Computed values

Compound; Space group; Method; Remark; Result
Ag2NiSn; Pm; GGA-PBEsol; -; volume 16.6 Å^3/atom
In₆GaAlAs₈; Pm, No. 6; DFT-LDA; doubtful: it includes the strain energy of another functional's geometry; ΔE_f -0.22 eV/atom